DFT results

r2SCAN meta-GGA predicts that the scandium palladium telluride ScPd₉Te₂ in P4/mmm, #123 has a formation enthalpy of -0.4 eV atom⁻¹.

r2SCAN meta-GGA gives intermetallic ScNi₂Al₃ in P6/mmm, #191 a formation enthalpy of -0.7 eV atom⁻¹.

r2SCAN+U predicts that V2O3F3 in P1 has a max. atomic-sphere spin moment m_s of 0.79 Bohr magnetons.

r2SCAN shifted to the HSE06 gap gives the cesium uranium fluoride Cs₂UF₈ in Imm2, #44 a long-wavelength refractive index of 1.61, an ε_inf of 2.60, a n(589 nm) of 1.65, a Δn(λ → ∞) of 0.046, a birefringence (λ = 589 nm) of 0.051 and an Abbe coefficient of 25.

r2SCAN+rVV10 gives spinel Cr₂CuTe₄ a fractional change in magnetic moment per fractional change in volume of 0.63 and a bulk modulus of 65.2 GPa.

r2SCAN meta-GGA gives the magnesium zirconium antimonide MgZr₅Sb₃ in P6₃/mcm, #193 a calculated band-gap energy (incl. SOC) of 0.00 eV.

r2SCAN+rVV10 predicts that the francium protactinium arsenide FrPaAs₂ in R-3m, #166 has an atomic volume of 34 Å³/atom.

r2SCAN+rVV10 gives Li₃VO₄·8H₂O in Pc, #7 a V_zz at the V nucleus of 0.86 ×10²¹ V/m², an electric field gradient asymmetry η at the vanadium nucleus of 0.70, a magnitude of C_Q(V) of 1.08 MHz and a highest NQR transition frequency for V of 0.219 MHz.

r2SCAN meta-GGA predicts that the strontium silver gallium fluoride Sr₂AgGaF₈ in C2/m, #12 has a number of 4d electrons per silver atom in filled states of 9.8, a DOS-weighted average of E − E_VBM over occupied Ag 4d states of -1.31 eV, a number of 4s electrons per gallium atom in filled states of 0.4, a DOS-weighted average of E − E_VBM over occupied Ga 4s states of -7.08 eV, a number of 4p electrons per gallium atom in filled states of 0.5 and a DOS-weighted average of E − E_VBM over occupied Ga 4p states of -5.21 eV.

r2SCAN+rVV10 predicts that the lithium protactinium neptunium telluride Li₄PaNp₃Te₈ in R-3m, #166 has a formation enthalpy of -1.2 eV atom⁻¹.

r2SCAN meta-GGA gives intermetallic V₂Ga₅ in P4/mbm, #127 (remark: metallic, and in good metals electrons carry most of the heat) a B/G ratio of 1.27, a longitudinal sound velocity of 5.64 km/s, a transverse elastic wave velocity v_t of 3.49 km/s, a mean sound speed of 3.85 km/s, a Debye temperature (Θ_D) of 460 K and a glass limit of κ_lat of 1.1 W m-1 K-1.

r2SCAN meta-GGA predicts that intermetallic ScZrPt₂ in Amm2, #38 has an interband imaginary permittivity ε″ at 0.5 eV of 76, an interband imaginary permittivity ε″ at 0.75 eV of 68, an interband imaginary permittivity ε″ at 1 eV of 36, an interband imaginary permittivity ε″ at 1.25 eV of 28, an interband imaginary permittivity ε″ at 1.5 eV of 17 and an interband imaginary permittivity ε″ at 2 eV of 15.

r2SCAN shifted to the HSE06 gap gives the thallium platinum oxide Tl₂Pt₂O₇ in Fd-3m, #227 a long-wavelength refractive index of 2.75, an ε_inf of 7.55, a n(589 nm) of 2.97, a direct optical absorption onset E_onset at 1 μm⁻¹ of 3.01 eV, a calculated absorption onset relative to the band gap of 1.08 eV and a direct optical absorption onset E_onset at 10 μm⁻¹ of 3.41 eV.

r2SCAN meta-GGA predicts that intermetallic CrRh₂Pt₃ in Fddd, #70 has a max. atomic-sphere spin moment m_s of 2.96 Bohr magnetons.

r2SCAN meta-GGA predicts that the rubidium silver cerium fluoride RbAgCeF₆ in P312, #149 has a B/G ratio of 3.84, a longitudinal sound velocity of 2.66 km/s, a transverse elastic wave velocity v_t of 1.17 km/s, a mean sound speed of 1.32 km/s, a Debye temperature (Θ_D) of 141 K and a glass limit of κ_lat of 0.36 W m-1 K-1.

r2SCAN meta-GGA predicts that Rb2CmF6 in P-62m has a calculated direct band gap of 0.28 eV.